First-principles data

aqueous [Ru(HO2)2(H2O)4]⁺, octahedral, doublet, ligand bound by 2 O, protonated at O ×2; ligand, in any protonation state: peroxide; ωB97M-V/SMD//B3LYP-D4 with 12 explicit outer waters; total intrinsic atomic orbital charge on the outer waters 0.45 e
In(NH3)(H2O)5³⁺ (aq), octahedral, spin multiplicity 1; ωB97M-V/SMD//B3LYP-D4 with 12 explicit outer waters; total intrinsic atomic orbital charge on the outer waters 0.85 e
[In(C3H2O4)(OH)(H2O)3] species in an aqueous medium, octahedral, singlet, ligand bound by 2 carboxyl O; ligand, in any protonation state: malonate; ωB97M-V/SMD//B3LYP-D4 with 12 explicit outer waters; total intrinsic atomic orbital charge on the outer waters 0.08 e
aqueous [ZnF(OH)(H2O)3], trigonal bipyramidal, singlet; ωB97M-V/SMD//B3LYP-D4 with 12 explicit outer waters; total intrinsic atomic orbital charge on the outer waters -0.10 e